crystal, symmetry, system, functional, remark, result
Ba2Sr2SO3, I4/mmm, -, MACE-MPA-0+D3(BJ) (machine-learned potential), -, volume 22.5 Å³/atom
tantalum(IV) oxide (TaO₂), I4₁/a, "Nb_Ta defect, 1/8 substitution", r2SCAN+rVV10, doubtful: it includes the strain energy of another functional's geometry, substitution energy 0.06 eV
F₆Mg₂Pb, P3̄1m, -, DFT (r2SCAN), doubtful, mean electron mass 0.70 m_e
CrF₆K₂Na(110) slab, Fm3̄m, 8.8-Å-thick slab, hybrid DFT (HSE06), -, surface energy 0.48 J/m2